Calculated properties

amorphous In-Ga-Zn oxide (In:Ga:Zn = 2:1:2), O atom (neighbours Ga at 1.82 Å (which has 4 O), Zn at 2.02 Å (3 O), In at 2.31 Å (6 O), In at 2.42 Å (6 O); 3.15 Å from the defect) at an O vacancy holding one H (charge +1; as H on metal; the missing O was bonded to 3 In and 1 Zn; nearest metals In at 1.8 Å, Zn at 2.0 Å, In at 2.2 Å, Ga at 3.5 Å and Zn at 3.7 Å) by r²SCAN (remark: such values missed their lab check; a learned potential made the glass; includes a lasting rearrangement of the glass) => quadrupole coupling C_Q of ¹⁷O -2.70 MHz, field-gradient asymmetry η 0.84
zinc-blende AlSb, Ba-for-Al substitution by DD-RSH-CAM (remark: unreliable, as a larger cell changes the relaxation energy greatly; this method missed its lab check on levels) => relaxation energy (electron capture at charge 0) 0.30 eV, mean phonon energy (electron capture at charge 0) 17 meV
vacancy-compensated Li-doped HfO₂ (monoclinic, P21/c) with 6.25% Li on cation sites and 4.69% vacancies on O sites, fully relaxed, single Hf₃₀Li₂O₆₁ SQS by r2SCAN+rVV10 (remark: not checked against measurements) => energy relative to the polar Pca21 phase -40.4 meV per formula unit
a free-standing (011) film of 8 cation layers cut from polar orthorhombic (Pca21) ZrO2, polar axis c, with 1 × (O replaced by NH) on each face per 38 Å² cell by HSE06 on r2SCAN+rVV10 geometries (remark: not checked against measurements; it may have no barrier to the lower form; sensitive to the arrangement of H; only metastable; the k-mesh can miss a band edge) => electron affinity (from the bulk band edge, polarization's positive face) 0.70 eV, electron affinity (from the bulk band edge, polarization's negative face) 1.87 eV
(101̄4) facet of MnCl₂, reaction Mn* + 2 Cl* + CH3OH(g) → Mn vacancy + MnCl(OCH3)(g) + HCl(g) at a top Mn atom (originally bonded to 5 Cl), periodic surface cell, 1.58 nm² in area by HSE06-D3(BJ)//r2SCAN+rVV10 (remark: r2SCAN+rVV10 missed its lab check on which materials etch) => overall reaction energy per atom removed 3.92 eV
VN [P6̄m2, hexagonal], Li diffusion by exchange with a vacancy, substitutional on the V site, paired with a V vacancy, chemical potentials limited by the elemental phases or spontaneous vacancy formation, competing compounds neglected by RPBE on r2SCAN geometries (remark: the same calculation in r2SCAN missed its lab check; a structure wasn't relaxed in its final electronic state; diffusion in real samples may be far faster) => activation energy of diffusion with equilibrium vacancies (V-rich) 5.68 eV, activation energy of diffusion with equilibrium vacancies (N-rich) 3.74 eV
α-cristobalite SiO₂(101) surface with 4.9 NH₂/nm², band of the free N-H stretch of weakly hydrogen-bonded NH2 bonded to Hf and Si (one mode per cell) at the reacting site after the step N-H* + HfCl4 → N-HfCl3* + HCl, computational cell 1.6 nm² in area by r2SCAN+rVV10 (remark: such values missed their lab check in r2SCAN+rVV10; one of several forms of this termination; the product may have lower forms; rough for a hydrogen-bonded group) => anharmonic wavenumber (Morse estimate) 3364 cm-1
N vacancy near the Si₃N₄-on-Si(001) interface after O addition to the defect, distance from interface 1 into the amorphous Si₃N₄: 2.1 Å by HSE (remark: one site in one model; shallow levels aren't counted; includes a wider rearrangement of the stack; the defect moves or rebonds away from this site) => stable charge with the Fermi level at the VBM of Si 1 e, stable charge with the Fermi level at the CBM of Si -1 e
polar o-HfO₂ with 12.5% of the cations replaced by Sc and 3.12% of the O sites left vacant as compensation, 0% biaxially strained (111) film, disorder represented by a single Hf₂₈Sc₄O₆₂ SQS, concerted polarization flip via Pbcm as the oxygens pass between cations from one side of their plane to the other by r2SCAN+rVV10 (remark: this method missed its lab check; real films switch at far lower fields) => intrinsic coercive field from the path's steepest slope (forward) 15.6 MV/cm, intrinsic coercive field from the path's steepest slope (backward) 15.8 MV/cm
hydroxylated (010) surface of β-Ga₂O₃ with terminal and bridging OH densities of 5.8 and 5.8 nm⁻², respectively, reaction O-GaMe2* + O → O-GaOMe* + Me (ligand's substitution by a radical; following O-H* + GaMe3 → O-GaMe2* + CH4; the grafted Ga is bonded to one O and one OH of the surface), slab model with a 1.37 nm² lateral cell by r2SCAN+rVV10 => zero-point correction to the activation barrier (from the adsorbed state) -0.02 eV, zero-point correction to the transition-state energy (relative to the separated reactants) 0.00 eV, zero-point correction to the adsorption energy before reaction 0.03 eV, zero-point correction to the reaction energy (from the separated reactants to the separated products) -0.11 eV
[MnI(H₂O)₅]⁺ cation in water, octahedral sextet, five unpaired electrons by B3LYP-D4/C-PCM with no outer waters => highest harmonic wavenumber 3833 cm-1
gaseous MnBr(CO), name: bromo(carbonyl)manganese by binary-encounter-Bethe (BEB) theory on G0W0 levels//ωB97X-D3(BJ) (remark: not checked against measurements) => total electron-impact ionization cross section at 50 eV 10.4 Å², total electron-impact ionization cross section at 70 eV 11.1 Å², total electron-impact ionization cross section at 100 eV 10.9 Å², total electron-impact ionization cross section at 200 eV 9.02 Å², total electron-impact ionization cross section at 500 eV 5.55 Å², total electron-impact ionization cross section at 1000 eV 3.44 Å²
amorphous Ga-Zn mixed oxide with a molar Ga-to-Zn ratio of 2:1, O atom (bonded to 2 Ga and 1 Zn at 1.82 to 1.97 Å) (the higher in coupling of 2 such), quenched, defect-free, sample ID 8 by r²SCAN (remark: such values missed their lab check; a learned potential made the glass) => quadrupole coupling C_Q of ¹⁷O 5.95 MHz, field-gradient asymmetry η 0.51
vapor-phase oxidative addition (OA) step Mo(CH₂CHCHCH₂)₂ + H₂ → MoH₂(CH₂CHCHCH₂)₂ by r2SCAN-D4//ωB97X-D3(BJ) (remark: the same calculation in ωB97M-V missed its lab check on activation energies; a lower saddle may exist) => transition-state enthalpy at 298 K (relative to the separated reactants, triplet path, step 2 of 2) 8.8 kJ/mol
Ru(C₂H₅)Cl₃ on the mixed aluminum/ruthenium-terminated RuAl (110) surface by rev-vdW-DF2 => C-H bond length within the adsorbate 1.23 Å, C-C bond length within the adsorbate 1.52 Å, longest Ru-Cl bond length within the adsorbate 2.48 Å
HfZrO₄ [Pc, monoclinic], complex formed by a Ti-for-Hf substitution and interstitial H, polar orthorhombic phase, Hf and Zr in alternate (001) planes, charge -2, spin 1/2, about C1 symmetry, nucleus: O with 1 Hf at 2.02 Å, 1 Ti at 2.12 Å and 1 Zr at 2.13 Å, 2.12 Å from the atom with the most spin by PBEsol on HSE06 geometries => isotropic ¹⁷O hyperfine coupling a 2.91 MHz, axial ¹⁷O hyperfine coupling b (A∥ = a + 2b) -2.09 MHz, quadrupole coupling eQVzz/h of ¹⁷O 1.48 MHz, net spin on the atom (in its Voronoi cell) 0.018 electrons
4H-SiC, complex formed by an Al-for-Si substitution and interstitial H, 4H polytype, charge 0, on the Si site with 4 C at 1.88 to 1.89 Å, atom: C with 3 Si at 1.85 to 1.87 Å and 1 Al at 1.90 Å, 1.9 Å from the defect by r²SCAN => Bader charge of C (ground state) -2.80 e, change in the Bader charge of C (from the perfect crystal) -0.07 e
monoclinic HfO₂ [P2₁/c, monoclinic], complex formed by an O vacancy and an O vacancy, first O site 3-coordinate by Hf, mean 2.08 Å, second O site 3-coordinate by Hf, mean 2.08 Å, spin-only moments 1 μB (charge +3) and 0 μB (charge +2) by DD-r2SCAN (remark: the pair isn't bound at some charges) => transition level above valence band (+3/+2) 3.73 eV, transition level below conduction band (+3/+2) 2.85 eV
amorphous In-Ga-Zn oxide (In:Ga:Zn = 2:1:1), Zn atom (bonded to 5 O; 3.78 Å from the defect) at an O vacancy (charge 0; the missing O was bonded to 2 In, 1 Ga and 1 Zn; nearest metals Ga at 2.2 Å, Zn at 2.2 Å, In at 2.3 Å, In at 2.6 Å and In at 3.0 Å) by r²SCAN (remark: not checked against measurements; a learned potential made the glass; includes a lasting rearrangement of the glass; with the core hole its sign may differ) => initial-state Zn 1s binding-energy shift (relative to its element's mean in the defect-free film) 0.42 eV, initial-state Zn 1s binding-energy shift (relative to the same atom without the defect) 0.45 eV
gas-phase abstraction reaction of AlH(CH₃)₂ with CF₃ to give Al(CH₃)₂ and CHF₃ by PW6B95-D3(BJ)//ωB97X-D3(BJ) (remark: the same calculation in ωB97M-V missed its lab check on activation energies) => activation enthalpy at 298 K (from separated reactants, doublet path) -0.4 kJ/mol
bare α-Al2O3(1-102), ordered monolayer of the amine C12H27N (R-NH2 → RNH2*, R = dodecyl), 2.74 molecules per nm², 2 per cell by BEEF-vdW on rev-vdW-DF2 geometries (remark: this kind of calculation missed its lab check; such changes were mostly too negative) => change in work function on coating (the step in the vacuum level, with no band bending) -2.03 eV
β-Si3N4(0001) with 6.0 NH2 and 6.0 NH per nm², band of the scissor of NH2 bonded to Si (2 modes per cell) at the reacting site after the step N-H* + Ru(EtCp)(dmpd) → N-Ru(EtCp)* + Hdmpd (dmpd = 2,4-dimethylpentadienyl), 1.5 nm² cell by GGA-PBEsol (remark: not checked against measurements; the product may have lower forms; rough, from few k-points) => infrared intensity (per cell, summed over both in-plane directions) 5.3 km/mol
amorphous In-Ga-Zn-O (In:Ga:Zn = 3:1:1), O atom (neighbours Ga at 1.98 Å (which has 4 O), In at 2.05 Å (4 O), In at 2.06 Å (5 O), Zn at 2.11 Å (4 O); 1.87 Å from the defect) at an O vacancy (charge +2; the missing O was bonded to 3 In and 1 Zn; nearest metals Zn at 2.1 Å, In at 2.3 Å, In at 2.4 Å, In at 2.6 Å and Ga at 3.8 Å) by r2SCAN with half a core hole (remark: such values missed their lab check; a learned potential made the glass) => shift of the onset of the O K-edge absorption (relative to the same atom without the defect) 0.29 eV, shift of the centroid of the O K-edge absorption (relative to the same atom without the defect) -0.07 eV
h-BN, complex formed by a C-for-B substitution and a N-on-B antisite defect, at the measured lattice, charge 0, C1 symmetry, local vibrational mode: the only one, mainly a stretch of N-C by RPBE (remark: may lie within the host's longitudinal optical band) => harmonic wavenumber 1573 cm-1